Calculated properties

compound & space group & case & method & result \\
\hline
Cu4Ag3 & I4/mmm & (001) surface & the study of adsorption in HSE06+D4 (starting from r2SCAN's structures) & COOH adsorption energy (HSE06+D4) -0.09 eV \\
LiAg$_3$Au$_3$ (171) & Cmmm, No. 65 & - & the study of adsorption in HSE06+D4 (starting from r2SCAN's structures) & COOH adsorption energy (HSE06+D4) -0.85 eV; HCOO adsorption energy (HSE06+D4) -1.99 eV; COOH adsorption energy minus HCOO adsorption energy using HSE06 with Grimme's D4 dispersion correction 1.133 eV \\